Computed values

With r2SCAN+rVV10, we obtain for the reaction [C2H3O2]* + WF6 → F* + [C2H3O2]WF5* at a full inhibitor layer of acetic acid (bound by AcOH + OH* → C2H3O2* + H2O; 5.4 per nm²), less one molecule per cell, on amorphous Al₂O₃ surface with an OH density of 7.2 nm⁻² (supercell area of 1.11 nm²) (remark: one patch of a glass that a learned potential made; the reference layer relaxed to a lower form; the slab has a lower form) a partial charge of the reacting Al atom at the transition state from Bader analysis of 2.60 e, a partial charge of the reacting O atom at the transition state from Bader analysis of -1.15 e, a partial charge of the reacting W atom at the transition state from Bader analysis of 3.46 e and a partial charge of the reacting F atom at the transition state from Bader analysis of -0.86 e.